First-principles data

In₃Cu₂RhMg₃, slab model of the (10-10) surface, about 13 Å thick, orientation given in the ordered crystal's axes, with cadmium in place of the outermost indium by HSE06 hybrid DFT -> E_vac − E_F 3.96 eV
La2FeCoCGe2 in Cm, (010) surface, 4.0 Å film by TM -> E_vac − E_F 3.40 eV